Relaxed structures from a DFT study of Rh(acac)3 adsorbed on Rh(100)

They can include metastable forms and reference structures, such as a clean host or a free molecule. Learned potentials proposed many of the starting structures, and made any amorphous part.

A slab (C15H21O6Rh126), relaxed in rev-vdW-DF2 with the first 75 atoms held:
168
Lattice="13.4753 0 0 0 13.4753 0 0 0 27.5" pbc="T T F"
Rh 0 0 6
Rh 2.695 0 6
Rh 5.39 0 6
Rh 8.085 0 6
Rh 10.78 0 6
Rh 0 2.695 6
Rh 2.695 2.695 6
Rh 5.39 2.695 6
Rh 8.085 2.695 6
Rh 10.78 2.695 6
Rh 0 5.39 6
Rh 2.695 5.39 6
Rh 5.39 5.39 6
Rh 8.085 5.39 6
Rh 10.78 5.39 6
Rh 0 8.085 6
Rh 2.695 8.085 6
Rh 5.39 8.085 6
Rh 8.085 8.085 6
Rh 10.78 8.085 6
Rh 0 10.78 6
Rh 2.695 10.78 6
Rh 5.39 10.78 6
Rh 8.085 10.78 6
Rh 10.78 10.78 6
Rh 1.348 1.348 7.906
Rh 4.043 1.348 7.906
Rh 6.738 1.348 7.906
Rh 9.433 1.348 7.906
Rh 12.128 1.348 7.906
Rh 1.348 4.043 7.906
Rh 4.043 4.043 7.906
Rh 6.738 4.043 7.906
Rh 9.433 4.043 7.906
Rh 12.128 4.043 7.906
Rh 1.348 6.738 7.906
Rh 4.043 6.738 7.906
Rh 6.738 6.738 7.906
Rh 9.433 6.738 7.906
Rh 12.128 6.738 7.906
Rh 1.348 9.433 7.906
Rh 4.043 9.433 7.906
Rh 6.738 9.433 7.906
Rh 9.433 9.433 7.906
Rh 12.128 9.433 7.906
Rh 1.348 12.128 7.906
Rh 4.043 12.128 7.906
Rh 6.738 12.128 7.906
Rh 9.433 12.128 7.906
Rh 12.128 12.128 7.906
Rh 0 0 9.811
Rh 2.695 0 9.811
Rh 5.39 0 9.811
Rh 8.085 0 9.811
Rh 10.78 0 9.811
Rh 0 2.695 9.811
Rh 2.695 2.695 9.811
Rh 5.39 2.695 9.811
Rh 8.085 2.695 9.811
Rh 10.78 2.695 9.811
Rh 0 5.39 9.811
Rh 2.695 5.39 9.811
Rh 5.39 5.39 9.811
Rh 8.085 5.39 9.811
Rh 10.78 5.39 9.811
Rh 0 8.085 9.811
Rh 2.695 8.085 9.811
Rh 5.39 8.085 9.811
Rh 8.085 8.085 9.811
Rh 10.78 8.085 9.811
Rh 0 10.78 9.811
Rh 2.695 10.78 9.811
Rh 5.39 10.78 9.811
Rh 8.085 10.78 9.811
Rh 10.78 10.78 9.811
Rh 1.354 1.346 11.72
Rh 4.049 1.343 11.721
Rh 12.14 1.349 11.721
Rh 9.41 1.367 11.742
Rh 1.335 4.044 11.724
Rh 4.036 4.043 11.719
Rh 6.739 4.047 11.739
Rh 1.345 6.738 11.725
Rh 4.042 6.737 11.727
Rh 6.738 6.735 11.728
Rh 9.444 6.739 11.733
Rh 12.124 6.725 11.743
Rh 1.353 9.432 11.725
Rh 4.04 9.434 11.726
Rh 6.733 9.437 11.72
Rh 9.434 9.433 11.709
Rh 12.135 9.428 11.717
Rh 1.354 12.125 11.725
Rh 4.047 12.126 11.729
Rh 6.744 12.145 11.747
Rh 9.421 12.12 11.72
Rh 12.14 12.117 11.721
Rh 6.759 1.357 11.772
Rh 9.442 4.035 11.758
Rh 12.095 4.033 11.788
Rh 5.356 2.684 13.544
Rh 0.009 8.087 13.548
Rh 5.388 8.093 13.55
Rh 8.076 8.109 13.532
Rh 10.783 8.117 13.546
Rh 8.086 10.768 13.544
Rh 10.784 10.768 13.534
Rh 0.021 13.471 13.544
Rh 10.774 13.451 13.532
Rh 2.702 0.001 13.557
Rh 0.025 2.692 13.555
Rh 2.693 2.696 13.554
Rh 8.049 2.708 13.643
Rh 10.801 2.654 13.635
Rh 0.012 5.396 13.565
Rh 2.679 5.388 13.555
Rh 5.35 5.394 13.554
Rh 8.047 5.428 13.637
Rh 2.698 8.082 13.555
Rh 0.001 10.776 13.55
Rh 2.696 10.781 13.558
Rh 5.39 10.78 13.555
Rh 5.378 13.472 13.563
Rh 10.765 5.416 13.668
Rh 8.103 13.469 13.663
C 10.424 0.386 15.54
O 10.584 1.765 15.542
O 8.161 3.453 15.644
C 7.921 4.806 15.644
C 9.022 5.745 15.647
H 9.019 12.239 15.696
C 9.026 13.343 15.661
H 5.759 4.682 15.76
C 10.437 5.482 15.928
H 8.737 6.785 15.851
H 10.999 7.604 15.881
H 12.487 0.043 16.126
H 11.44 12.066 16.222
C 6.607 5.18 16.284
H 6.446 6.267 16.277
H 12.338 6.467 16.252
O 10.87 4.348 16.436
C 11.267 6.663 16.401
H 6.829 12.102 16.444
C 11.477 13.154 16.38
H 5.976 0.18 16.615
C 8.101 0.372 16.658
Rh 9.624 2.86 16.921
C 6.847 13.072 16.957
H 6.599 4.809 17.323
O 8.288 1.398 17.381
H 11.294 13.377 17.446
H 11.086 6.798 17.484
H 6.75 12.94 18.045
O 11.055 2.229 18.172
O 8.74 4.046 18.288
C 11.256 2.764 19.318
H 13.373 2.505 19.416
C 9.273 4.296 19.429
H 8.391 6.23 19.691
C 10.456 3.74 19.936
C 12.488 2.252 20.018
H 12.445 1.155 20.085
C 8.499 5.291 20.255
H 7.486 4.905 20.438
H 10.773 4.079 20.919
H 12.599 2.675 21.023
H 8.985 5.498 21.215

A slab (C15H21O6Rh126), relaxed in rev-vdW-DF2 with the first 75 atoms held:
168
Lattice="13.4753 0 0 0 13.4753 0 0 0 27.5" pbc="T T F"
Rh 0 0 6
Rh 2.695 0 6
Rh 5.39 0 6
Rh 8.085 0 6
Rh 10.78 0 6
Rh 0 2.695 6
Rh 2.695 2.695 6
Rh 5.39 2.695 6
Rh 8.085 2.695 6
Rh 10.78 2.695 6
Rh 0 5.39 6
Rh 2.695 5.39 6
Rh 5.39 5.39 6
Rh 8.085 5.39 6
Rh 10.78 5.39 6
Rh 0 8.085 6
Rh 2.695 8.085 6
Rh 5.39 8.085 6
Rh 8.085 8.085 6
Rh 10.78 8.085 6
Rh 0 10.78 6
Rh 2.695 10.78 6
Rh 5.39 10.78 6
Rh 8.085 10.78 6
Rh 10.78 10.78 6
Rh 1.348 1.348 7.906
Rh 4.043 1.348 7.906
Rh 6.738 1.348 7.906
Rh 9.433 1.348 7.906
Rh 12.128 1.348 7.906
Rh 1.348 4.043 7.906
Rh 4.043 4.043 7.906
Rh 6.738 4.043 7.906
Rh 9.433 4.043 7.906
Rh 12.128 4.043 7.906
Rh 1.348 6.738 7.906
Rh 4.043 6.738 7.906
Rh 6.738 6.738 7.906
Rh 9.433 6.738 7.906
Rh 12.128 6.738 7.906
Rh 1.348 9.433 7.906
Rh 4.043 9.433 7.906
Rh 6.738 9.433 7.906
Rh 9.433 9.433 7.906
Rh 12.128 9.433 7.906
Rh 1.348 12.128 7.906
Rh 4.043 12.128 7.906
Rh 6.738 12.128 7.906
Rh 9.433 12.128 7.906
Rh 12.128 12.128 7.906
Rh 0 0 9.811
Rh 2.695 0 9.811
Rh 5.39 0 9.811
Rh 8.085 0 9.811
Rh 10.78 0 9.811
Rh 0 2.695 9.811
Rh 2.695 2.695 9.811
Rh 5.39 2.695 9.811
Rh 8.085 2.695 9.811
Rh 10.78 2.695 9.811
Rh 0 5.39 9.811
Rh 2.695 5.39 9.811
Rh 5.39 5.39 9.811
Rh 8.085 5.39 9.811
Rh 10.78 5.39 9.811
Rh 0 8.085 9.811
Rh 2.695 8.085 9.811
Rh 5.39 8.085 9.811
Rh 8.085 8.085 9.811
Rh 10.78 8.085 9.811
Rh 0 10.78 9.811
Rh 2.695 10.78 9.811
Rh 5.39 10.78 9.811
Rh 8.085 10.78 9.811
Rh 10.78 10.78 9.811
Rh 4.059 1.34 11.745
Rh 9.428 1.345 11.733
Rh 6.742 1.355 11.728
Rh 12.13 1.352 11.717
Rh 1.346 4.033 11.727
Rh 4.039 4.043 11.719
Rh 9.436 4.045 11.726
Rh 12.127 4.045 11.726
Rh 6.74 4.051 11.719
Rh 1.343 6.733 11.724
Rh 4.036 6.741 11.717
Rh 6.737 6.739 11.721
Rh 9.431 6.743 11.73
Rh 12.124 6.733 11.727
Rh 1.347 9.431 11.73
Rh 6.732 9.434 11.731
Rh 9.416 9.443 11.742
Rh 12.116 9.427 11.719
Rh 1.359 12.126 11.749
Rh 6.73 12.133 11.726
Rh 9.43 12.126 11.729
Rh 12.123 12.126 11.709
Rh 1.376 1.321 11.76
Rh 4.037 9.456 11.757
Rh 4.052 12.135 11.769
Rh 10.788 0 13.539
Rh 13.422 -0.001 13.54
Rh 5.386 2.733 13.546
Rh 8.088 2.722 13.546
Rh 5.378 8.063 13.54
Rh 13.467 8.074 13.549
Rh 10.78 10.78 13.547
Rh 13.434 10.762 13.536
Rh 8.107 0.028 13.638
Rh 5.443 0.065 13.618
Rh 2.695 2.706 13.553
Rh 10.786 2.692 13.551
Rh 13.473 2.697 13.55
Rh 0.002 5.386 13.555
Rh 2.696 5.388 13.554
Rh 5.387 5.396 13.552
Rh 8.083 5.392 13.557
Rh 10.777 5.391 13.556
Rh 2.686 8.065 13.552
Rh 8.079 8.067 13.553
Rh 10.777 8.09 13.555
Rh 5.354 10.768 13.6
Rh 8.064 10.778 13.643
Rh 2.661 10.729 13.658
Rh 2.62 13.448 13.712
C 7.263 10.887 15.615
O 5.88 10.96 15.582
C 8.04 12.113 15.626
C 7.535 0.007 15.666
O 6.173 0.241 15.694
H 1.044 10.939 15.697
C 2.106 11.263 15.706
C 2.23 12.742 15.685
O 3.47 13.269 15.657
H 7.357 8.752 15.926
H 9.064 12.002 15.994
H 8.052 2.048 16.14
H 0.177 13.274 16.153
H 1.356 1.148 16.3
H 9.386 0.884 16.393
H 1.509 8.792 16.399
H 8.857 9.623 16.373
C 7.76 9.68 16.377
C 1.205 0.071 16.453
C 8.299 1.027 16.481
H 3.221 8.384 16.711
C 2.839 10.484 16.686
Rh 4.998 12.428 16.739
C 2.402 9.073 16.973
H 7.392 9.734 17.416
O 3.804 10.908 17.4
H 7.999 0.947 17.543
H 1.322 13.32 17.531
O 4.246 0.363 17.964
O 6.422 11.867 18.038
H 2.212 8.964 18.052
C 4.79 0.688 19.074
H 4.22 2.745 19.129
C 6.634 12.471 19.152
H 8.714 11.986 19.31
C 5.911 0.078 19.665
C 4.12 1.85 19.761
H 3.045 1.647 19.865
C 7.802 11.912 19.923
H 7.633 10.844 20.123
H 6.241 0.479 20.622
H 4.553 2.052 20.747
H 7.96 12.438 20.871

A slab (C15H21O6Rh126), relaxed in rev-vdW-DF2 with the first 75 atoms held:
168
Lattice="13.4753 0 0 0 13.4753 0 0 0 27.5" pbc="T T F"
Rh 0 0 6
Rh 2.695 0 6
Rh 5.39 0 6
Rh 8.085 0 6
Rh 10.78 0 6
Rh 0 2.695 6
Rh 2.695 2.695 6
Rh 5.39 2.695 6
Rh 8.085 2.695 6
Rh 10.78 2.695 6
Rh 0 5.39 6
Rh 2.695 5.39 6
Rh 5.39 5.39 6
Rh 8.085 5.39 6
Rh 10.78 5.39 6
Rh 0 8.085 6
Rh 2.695 8.085 6
Rh 5.39 8.085 6
Rh 8.085 8.085 6
Rh 10.78 8.085 6
Rh 0 10.78 6
Rh 2.695 10.78 6
Rh 5.39 10.78 6
Rh 8.085 10.78 6
Rh 10.78 10.78 6
Rh 1.348 1.348 7.906
Rh 4.043 1.348 7.906
Rh 6.738 1.348 7.906
Rh 9.433 1.348 7.906
Rh 12.128 1.348 7.906
Rh 1.348 4.043 7.906
Rh 4.043 4.043 7.906
Rh 6.738 4.043 7.906
Rh 9.433 4.043 7.906
Rh 12.128 4.043 7.906
Rh 1.348 6.738 7.906
Rh 4.043 6.738 7.906
Rh 6.738 6.738 7.906
Rh 9.433 6.738 7.906
Rh 12.128 6.738 7.906
Rh 1.348 9.433 7.906
Rh 4.043 9.433 7.906
Rh 6.738 9.433 7.906
Rh 9.433 9.433 7.906
Rh 12.128 9.433 7.906
Rh 1.348 12.128 7.906
Rh 4.043 12.128 7.906
Rh 6.738 12.128 7.906
Rh 9.433 12.128 7.906
Rh 12.128 12.128 7.906
Rh 0 0 9.811
Rh 2.695 0 9.811
Rh 5.39 0 9.811
Rh 8.085 0 9.811
Rh 10.78 0 9.811
Rh 0 2.695 9.811
Rh 2.695 2.695 9.811
Rh 5.39 2.695 9.811
Rh 8.085 2.695 9.811
Rh 10.78 2.695 9.811
Rh 0 5.39 9.811
Rh 2.695 5.39 9.811
Rh 5.39 5.39 9.811
Rh 8.085 5.39 9.811
Rh 10.78 5.39 9.811
Rh 0 8.085 9.811
Rh 2.695 8.085 9.811
Rh 5.39 8.085 9.811
Rh 8.085 8.085 9.811
Rh 10.78 8.085 9.811
Rh 0 10.78 9.811
Rh 2.695 10.78 9.811
Rh 5.39 10.78 9.811
Rh 8.085 10.78 9.811
Rh 10.78 10.78 9.811
Rh 1.346 1.348 11.709
Rh 6.741 1.349 11.726
Rh 9.427 1.347 11.725
Rh 12.121 1.342 11.717
Rh 4.048 1.352 11.72
Rh 1.359 4.035 11.72
Rh 6.733 4.041 11.729
Rh 9.427 4.04 11.725
Rh 12.116 4.032 11.721
Rh 4.036 4.059 11.747
Rh 6.731 6.734 11.721
Rh 9.427 6.737 11.72
Rh 12.116 6.74 11.722
Rh 1.37 6.757 11.743
Rh 4.041 9.437 11.738
Rh 6.744 9.434 11.719
Rh 9.445 9.434 11.724
Rh 1.336 12.13 11.733
Rh 4.043 12.126 11.727
Rh 6.739 12.127 11.727
Rh 9.436 12.128 11.725
Rh 12.132 12.115 11.744
Rh 4.022 6.747 11.772
Rh 1.338 9.425 11.758
Rh 12.162 9.423 11.79
Rh 2.704 0.025 13.531
Rh 5.393 0.008 13.549
Rh 10.772 0.002 13.548
Rh 13.473 0.032 13.545
Rh 2.695 2.683 13.544
Rh 13.471 2.683 13.534
Rh 0.007 5.367 13.532
Rh 10.76 5.386 13.544
Rh 5.425 8.075 13.544
Rh 5.391 2.695 13.555
Rh 8.085 2.696 13.558
Rh 10.779 2.691 13.55
Rh 5.403 5.387 13.563
Rh 8.078 5.391 13.557
Rh 13.454 8.044 13.637
Rh 2.732 8.098 13.643
Rh 8.087 8.085 13.554
Rh 10.755 8.081 13.555
Rh 2.732 10.816 13.629
Rh 5.43 10.784 13.554
Rh 8.101 10.779 13.555
Rh 10.768 10.786 13.565
Rh 8.083 13.472 13.556
Rh 2.678 5.383 13.663
Rh 0.013 10.804 13.671
C 0.359 5.776 15.542
O 0.202 7.155 15.546
O 2.618 8.852 15.639
C 2.846 10.207 15.637
C 1.733 11.135 15.641
H 1.757 4.148 15.696
C 1.755 5.252 15.66
H 5.01 10.105 15.75
H 2.01 12.18 15.832
C 0.327 10.861 15.945
H 13.223 12.976 15.885
H 11.77 5.439 16.125
H 12.811 3.981 16.214
C 4.156 10.596 16.275
H 4.307 11.684 16.267
H 11.892 11.832 16.256
H 3.948 4 16.437
C 12.778 5.069 16.377
C 12.961 12.037 16.409
O 13.385 9.728 16.462
H 4.814 5.548 16.594
C 2.689 5.756 16.649
C 3.94 4.973 16.945
Rh 1.17 8.244 16.927
H 4.171 10.225 17.314
H 12.961 5.286 17.445
O 2.514 6.787 17.368
H 13.136 12.177 17.492
H 4.042 4.847 18.033
O 13.235 7.595 18.193
O 2.067 9.422 18.29
C 13.071 8.091 19.361
H 10.97 7.723 19.491
C 1.571 9.634 19.454
H 2.436 11.572 19.747
C 0.412 9.052 19.983
C 11.873 7.541 20.091
H 11.977 6.451 20.198
C 2.363 10.614 20.282
H 3.388 10.237 20.412
H 0.125 9.358 20.988
H 11.751 7.991 21.083
H 1.913 10.782 21.267
